trigonal LiBiF6 in P312 by HISS → mean electron effective mass 1.06 electron masses
Sc3Al3PNO6 in Cm by PBEsol → mean electron effective mass 0.66 electron masses
CuAl2PS2 in I-4m2 by LAK → mean electron effective mass 0.44 electron masses
CsTaOBr4 in C2 by PBEsol (remark: doubtful) → mean electron effective mass 1.94 electron masses
rhombohedral In2Ga3AsP4 in R3m by MGGAC → mean electron effective mass 0.15 electron masses
rhombohedral CsRbCdSnCl6 in R3 by r2SCAN+rVV10 → mean electron effective mass 0.36 electron masses
Ba2SrZn3O6 in C2 by r2SCAN → mean electron effective mass 0.38 electron masses
trigonal MgPb2SSe2 in P-3m1 by r2SCAN → mean electron effective mass 0.27 electron masses
Li4ZnN2 in R-3m by PBEsol → mean electron effective mass 0.63 electron masses
monoclinic Ca2MgCd3Sb4 in Cm by PBEsol → mean electron effective mass 0.16 electron masses
monoclinic ZrSnBr8 in P2 by r2SCAN+D3(BJ) (remark: doubtful) → mean electron effective mass 2.31 electron masses
Sn2PbSiO8 in Cmm2 by PBEsol → mean electron effective mass 0.16 electron masses
Na3AgAu2F6 in C2/m by r2SCAN → mean electron effective mass 1.03 electron masses
orthorhombic BaCd2S3 in Immm by r2SCAN → mean electron effective mass 0.18 electron masses
tetragonal KLiB2O4 in I-4 by SOGGA → mean electron effective mass 0.67 electron masses
Au2SnS2Se in Cmc21 by EV93 → mean electron effective mass 0.55 electron masses